Simulation summary

| crystal | system | theory | remark | result |
|---|---|---|---|---|
| asymmetric Σ3 (331)/(5 5 11) tilt boundary about [11̄0] in face-centred cubic rhodium | - | RPBE | the same calculation in r2SCAN missed its lab check | grain boundary energy per unit area 0.596 J/m^2 |
| bare NiAl(110) | Ge atom (in GeH3; bonded to 3 H, and to 2 Ni of the surface) of reacted GeH4 (split into GeH3 (on Ni) and H (on Ni)), coverage 1.08 per nm² | r2SCAN+rVV10 | other products may be lower | minimum bond distance r_min(Ge–H) 1.54 Å; maximum bond distance r_max(Ge–H) 1.74 Å; smallest r(Ge–Ni) to a substrate atom 2.37 Å; d_max(Ge–Ni) to the surface 2.43 Å; Δz above the uppermost heavy atom of the adsorbate-free surface 1.9 Å |
| gas-phase ion-pair formation e⁻ + Ni(MeCp)(allyl) → Ni(MeCp)⁺ + allyl⁻ + e⁻ | - | r2SCAN-D4//ωB97X-D3(BJ) | not checked against measurements; the double hybrid and the other functionals disagree; a ground state's spin is unsure | thermochemical threshold at 0 K 9.60 eV |
| amorphous SiO2 with 4.1 OH per nm² | trichloro(cyclopentadienyl)hafnium adsorbed on a full inhibitor layer of bis(dimethylamino)dimethylsilane (bound by SiMe2(NMe2)2 + H* → SiC4H12N* + C2H7N; 2.1 per nm²), less one molecule per cell,, 1.45 nm² cell | HSE06-D3(BJ)//r2SCAN+rVV10 | not checked against measurements; one patch of a glass that a learned potential made; the reference layer relaxed to a lower form; the slab has a lower form | ΔE_ads for the molecularly adsorbed state (negative = stable) -0.85 eV |